First-principles data

| crystal | space group | case | theory | remark | result | measured |
|---|---|---|---|---|---|---|
| Ti3Co3SiGe2 | P-62m | P-62m order with 67% unlike pairs | GGA-PBE | - | magnetic moment 0.1 μB/atom | - |
| Zn2STe | P-4m2 | -2% biaxial strain in the (001) plane | GGA-PBE | doubtful | static dielectric constant 11 | - |
| Cu1 S2 Sb1 | R-3m | - | RPBE | doubtful: it includes the strain energy of another functional's geometry | formation energy 0.0 eV/atom | Cu1 S2 Sb1 (Pnma): formation enthalpy -119 kJ/mol, or -0.308 eV/atom (298 K, EMF) |
| MnCoPt3Ni3 | Pmm2 | - | PW91 | - | magnetic moment 1.1 μB/atom | - |
| Al1 In4 P5 | R3m | (0001) plane strained biaxially by -3% | GGA-PBE | - | strain normal to the (0001) plane 1.712 % | - |
| O2 Sr1 Te1 Zr1 | P4/mmm | - | GGA-PBEsol | - | elastic constant C33 136.8 GPa; elastic constant C44 19.36 GPa; Poisson's ratio (Hill average) 0.277 | - |
| O4 Ti1 V1 | P2_1/m | (100) plane strained biaxially by -3% | MACE-MPA-0 (machine-learned potential) | - | energy relative to the unstrained cell 13.41 meV/atom; mean in-plane stress, positive in tension -3.910 GPa | - |
| HfTiO4 | I-4m2 | +2% biaxial strain in the (001) plane | GGA-PBEsol | - | lattice constant a 3.956 Å; lattice constant c 9.774 Å; density 6.305 g/cm³; mean distance to the nearest neighbour 1.985 Å; shortest distance from O to its first shell of neighbours 1.954 Å; longest distance from O to its first shell of neighbours 2.110 Å | unstrained HfTiO4 (Pbcn): density 7.21 g/cm³ |